When an O atom (bonded to 1 In, 1 Ga and 2 Zn; 3.97 Å from the defect) at interstitial H (charge -1; as a hydroxyl; nearest metals Zn at 2.3 Å, Ga at 2.4 Å, Zn at 2.6 Å, Ga at 2.7 Å and Zn at 2.7 Å) in non-crystalline InGaZnO4 is calculated with DFT (r2SCAN) (remark: such values missed their lab check; a learned potential made the glass; the structure isn't a minimum in HSE06; it may ionize in a larger cell; metals trap two of the electrons, and in HSE06 such forms are almost never as stable as charge +1; includes a lasting rearrangement of the glass; the sign means little, as η is near 1), the electric quadrupole coupling constant C_Q of the O-17 nucleus is -2.39 MHz and the asymmetry parameter of the nuclear quadrupole interaction is 0.97.
We ran r2SCAN on HSE06 geometries on an O vacancy (VO) in low quartz (silica) (defect charge +1, electron spin 1/2, point symmetry ~C1) (remark: this charge is never the stable one) and found that its total spin population on the O atoms is 0.26 electrons and its total spin population on the Si atoms is 0.74 electrons.
When the complex formed by N in an interstitial position and N in an interstitial position (N_i–N_i) in baddeleyite-type hafnium oxide (charge +2, at a 3-fold site of O, C1 symmetry, local vibrational mode: the 4th highest of 4) is calculated with DFT (r2SCAN) (remark: its lab check passed, but had no case like this), the harmonic frequency is 956 1/cm and the harmonic LVM frequency (defect nitrogen pair as ¹⁵N¹⁵N instead of ¹⁴N¹⁴N) is 941 1/cm.